First-principles data

We ran DFT (r2SCAN) on rhombohedral SnGe₂C [#160] ((0001) plane strained biaxially by +2%) and found that its out-of-plane strain ε_⊥ for the (0001) orientation is -0.596 %.

We ran HSE06+D3 on CdI2-type silicon disulfide ((0001) plane strained biaxially by +3%) and found that its out-of-plane strain ε_⊥ for the (0001) orientation is -1.255 %.

When rhombohedral AlGaB₃N₅ [#160] ((0001) plane strained biaxially by +0.75%) is calculated with DFT (r2SCAN), the out-of-plane strain ε_⊥ for the (0001) orientation is -0.195 %.

When CaBi [P63/mmc] (+0.8% biaxial strain in the (0001) plane) is calculated with DFT (r2SCAN), the out-of-plane strain ε_⊥ for the (0001) orientation is -0.203 %.

When hexagonal CuS (copper(II) sulfide) [#186] ((0001) plane strained biaxially by -1.2%) is calculated with DFT (r2SCAN), the out-of-plane strain ε_⊥ for the (0001) orientation is 1.266 %.

We ran DFT (r2SCAN) on D019 Fe3Sn [P63/mmc] (-2.4% biaxial strain in the (0001) plane) and found that its out-of-plane strain ε_⊥ for the (0001) orientation is 1.334 %.

When SnSi3 [R3m] (-1.6% biaxial strain in the (0001) plane) is calculated with DFT (r2SCAN), the out-of-plane strain ε_⊥ for the (0001) orientation is 0.678 %.

When NaRb2TlF6 [R-3] (-1.5% biaxial strain in the (0001) plane) is calculated with DFT (r2SCAN), the out-of-plane strain ε_⊥ for the (0001) orientation is 1.568 %.

When hexagonal ZrS₂ (zirconium disulfide) [#186] ((0001) plane strained biaxially by -3%) is calculated with HSE06+D3, the out-of-plane strain ε_⊥ for the (0001) orientation is 1.329 %.

When Rh3Ag2Sb [P-3m1] (+2.4% biaxial strain in the (0001) plane) is calculated with DFT (r2SCAN), the out-of-plane strain ε_⊥ for the (0001) orientation is -1.494 %.

We ran hybrid DFT (HSE06) on rhombohedral Zn₄Cd₃Se₇ [#160] ((0001) plane strained biaxially by -1%) and found that its out-of-plane strain ε_⊥ for the (0001) orientation is 0.696 %.

When rhombohedral LaSrPSe [#160] ((0001) plane strained biaxially by -0.8%) is calculated with DFT (r2SCAN), the out-of-plane strain ε_⊥ for the (0001) orientation is 0.633 %.

We ran r2SCAN+rVV10 on trigonal MoHfS₃Te [#156] ((0001) plane strained biaxially by -0.8%) and found that its out-of-plane strain ε_⊥ for the (0001) orientation is 0.346 %.

When alpha-lithium iodate ((0001) plane strained biaxially by +0.8%) is calculated with DFT (r2SCAN), the out-of-plane strain ε_⊥ for the (0001) orientation is -0.238 %.

When hexagonal SrHOI [#186] ((0001) plane strained biaxially by -1%) is calculated with DFT (r2SCAN), the out-of-plane strain ε_⊥ for the (0001) orientation is 0.491 %.

When rhombohedral AgLi₃Cl₄ [#160] ((0001) plane strained biaxially by -1%) is calculated with DFT (r2SCAN), the out-of-plane strain ε_⊥ for the (0001) orientation is 0.826 %.

We ran DFT (r2SCAN) on hexagonal NaBC [#194] ((0001) plane strained biaxially by +1.5%) and found that its out-of-plane strain ε_⊥ for the (0001) orientation is -0.081 %.

When hexagonal HfTe₂ (hafnium ditelluride) [#186] ((0001) plane strained biaxially by +1%) is calculated with r2SCAN+rVV10, the out-of-plane strain ε_⊥ for the (0001) orientation is -0.574 %.

We ran DFT (r2SCAN) on rhombohedral MgCdSSe [#160] ((0001) plane strained biaxially by -0.75%) and found that its out-of-plane strain ε_⊥ for the (0001) orientation is 0.621 %.

When trigonal Ti₃HfSi₂C₆ [#156] ((0001) plane strained biaxially by +0.75%) is calculated with DFT (r2SCAN), the out-of-plane strain ε_⊥ for the (0001) orientation is -0.535 %.

When rhombohedral TiSiC₂ [#160] ((0001) plane strained biaxially by -1%) is calculated with DFT (r2SCAN), the out-of-plane strain ε_⊥ for the (0001) orientation is 0.489 %.

We ran DFT (r2SCAN) on rhombohedral Sn₄PdCo₂ [#166] ((0001) plane strained biaxially by +2.25%) and found that its out-of-plane strain ε_⊥ for the (0001) orientation is -1.879 %.

When trigonal TiCsO₆Cl [#149] ((0001) plane strained biaxially by -2.4%) is calculated with DFT (r2SCAN), the out-of-plane strain ε_⊥ for the (0001) orientation is 1.170 %.

When ZrPtSSe3 [P3m1] (+2.25% biaxial strain in the (0001) plane) is calculated with r2SCAN+D3(BJ), the out-of-plane strain ε_⊥ for the (0001) orientation is -1.951 %.

When trigonal SnHf₂Se₆ [#164] ((0001) plane strained biaxially by +1.5%) is calculated with HSE06+D3, the out-of-plane strain ε_⊥ for the (0001) orientation is -0.706 %.

When ScInSe2 [P63/mmc] (+2% biaxial strain in the (0001) plane) is calculated with hybrid DFT (HSE06), the out-of-plane strain ε_⊥ for the (0001) orientation is -1.121 %.

We ran DFT (r2SCAN) on trigonal GaTaTiC [#164] ((0001) plane strained biaxially by +3%) and found that its out-of-plane strain ε_⊥ for the (0001) orientation is -1.996 %.

We ran DFT (r2SCAN) on trigonal AlIn₂P₂As [#156] ((0001) plane strained biaxially by -0.5%) and found that its out-of-plane strain ε_⊥ for the (0001) orientation is 0.276 %.

We ran hybrid DFT (HSE06) on rhombohedral YAlO₃ (yttrium orthoaluminate) [#167] ((0001) plane strained biaxially by +1.2%) and found that its out-of-plane strain ε_⊥ for the (0001) orientation is -0.563 %.

We ran DFT (r2SCAN) on Zr2InN [P63/mmc] (-1.5% biaxial strain in the (0001) plane) and found that its out-of-plane strain ε_⊥ for the (0001) orientation is 1.217 %.

We ran hybrid DFT (HSE06) on rhombohedral Zn₂Mg₂S₃Te [#160] ((0001) plane strained biaxially by -0.75%) and found that its out-of-plane strain ε_⊥ for the (0001) orientation is 0.469 %.

When MgTiN2 [R-3m] (+3% biaxial strain in the (0001) plane) is calculated with hybrid DFT (HSE06), the out-of-plane strain ε_⊥ for the (0001) orientation is -0.987 %.